At the hybrid DFT (HSE06) level, CuAlSTe (C2) shows a calculated band gap E_g of 1.86 eV.